Simulation summary

1. Zn4Hg2S5Se [#160]: DFT-r2SCAN theoretical band gap 0.93 eV
2. Ba4Y3LuO10 [Cm]: DFT (LDA) theoretical band gap 2.56 eV
3. CaBa3SbTe2Cl [#71]: DFT-r2SCAN mean electron effective mass 0.40 m_e
4. Ga2NSb [Pmc21], +2.4% uniaxial strain along [100]: DFT-PBEsol volume 18.7 Å³/atom
5. TiCo2P2 [P-3m1]: DFT-HSE06 lowest optical phonon at the zone centre (negative if imaginary) 197.3 cm⁻¹
6. Pb2SeTe [#25]: DFT-PBEsol volume 31.2 Å³/atom
7. Ni2InSn [Cmcm]: DFT-PBEsol formation energy -0.11 eV/atom
8. Fr2TlInI3Br [Pm]: DFT-HSE06 theoretical band gap 2.94 eV
9. LiZn2GaMg [I-4m2]: r²SCAN+SOC density of states within about 0.2 eV of the Fermi level 0.444 states/eV per atom
10. AlIn2Y3 [#123]: AM05 volume 24.6 Å³/atom
11. strontium aluminosilicate (SrAl2Si2O8) [#147]: MS0 formation energy -3.21 eV/atom
12. Ca2NI [#194]: r²SCAN+D3(BJ)-ATM lowest optical phonon at the zone centre (negative if imaginary) 54.27 cm⁻¹, mean electronic relative permittivity 5.194, long-wavelength refractive index (mean over directions) 2.279, birefringence (extraordinary less ordinary index) 0.011